Simulation summary

cubic Co-Fe-Al compound Co<sub>2</sub>FeAl (Fm-3m, no. 225), Sn<sub>Al</sub> center, 1-in-8 replacement; HSE06 (remark: doubtful: it includes the strain energy of another functional's geometry); substitution energy E<sub>sub</sub>: 0.99 eV
monoclinic cesium lead zinc sulfide (Cs<sub>2</sub>PbZn<sub>2</sub>S<sub>4</sub>) (C2/m, no. 12), Te<sub>S</sub> center (3-fold site), 1-in-12 replacement; GAM (remark: doubtful: it includes the strain energy of another functional's geometry); substitution energy E<sub>sub</sub>: 0.60 eV
rhombohedral lead tin sulfide (PbSnS<sub>2</sub>) (R-3m, no. 166), Sb<sub>Sn</sub> center, 1-in-7 replacement; HSE06 (remark: doubtful); substitution energy E<sub>sub</sub>: 1.21 eV
hexagonal WSi2 (P6222), Be substituting for Si, 1 in 18; HSE06 (remark: doubtful: it includes the strain energy of another functional's geometry); substitution energy E<sub>sub</sub>: -0.42 eV